Simulation summary

a-InGaZnO4 model prepared by cooling at 270 K/ps, Ga atom (bonded to 4 O; 3.23 Å from the defect) at interstitial H (charge -1; as H on metal; nearest metals Zn at 1.6 Å, In at 1.9 Å, Zn at 2.9 Å, In at 3.1 Å and Ga at 3.2 Å) / r2SCAN (remark: such values missed their lab check; a learned potential made the glass; usually not the lowest form at this charge) / NQCC C_Q for Ga-71 18.0 MHz / EFG asymmetry parameter η 0.35